Calculated properties

When a (101)-oriented AgScAs2 surface (P4/nmm, tetragonal) (10.7 Å thick) is calculated with HSEsol (remark: doubtful: it includes the strain energy of another functional's geometry), the specific surface energy is 1.15 J/m2.